Calculated properties

formula & symmetry & functional & result \\
\hline
Zn3Pt4Cd & I4/mmm & PBEsol & minimum optical phonon frequency ω_min at the Γ point (imaginary modes negative) 74.46 cm-1; spectral reflectance at 589 nm 55.72 %; refractive index n (λ = 589 nm) 2.376; k (589 nm) 3.173; refractive index n (λ = 193 nm) 1.661; k (193 nm) 1.812 \\
Y2LaO4 & Cmcm & PBEsol & minimum optical phonon frequency ω_min at the Γ point (imaginary modes negative) 43.00 cm-1 \\
wurtzite InAs & P63mc & PBEsol & minimum optical phonon frequency ω_min at the Γ point (imaginary modes negative) 36.73 cm-1 \\
C2H4N2S2 & P21/c & HSE06+D3(BJ) & minimum optical phonon frequency ω_min at the Γ point (imaginary modes negative) 47.95 cm-1 \\